{"compound": "a-InGaZnO4 (cooling rate 3 K/ps)", "system": "Zn atom (bonded to 4 O; 3.90 Å from the defect) at an O vacancy (charge 0; the missing O was bonded to 1 In, 1 Ga and 2 Zn; nearest metals In at 1.5 Å, Ga at 1.8 Å, Zn at 2.2 Å, Zn at 2.7 Å and Ga at 3.5 Å)", "method": "DFT (r2SCAN)", "remark": "such values missed their lab check; a learned potential made the glass; includes a lasting rearrangement of the glass", "QCC C_Q for Zn-67 [MHz]": 21.4, "EFG tensor asymmetry": 0.86}